Calculated properties

[r2SCAN] AgCuHg2F8 (P-1): absolute local spin moment on Ag including SOC = 0.54 μ_B, absolute local spin moment on Cu including SOC = 0.71 μ_B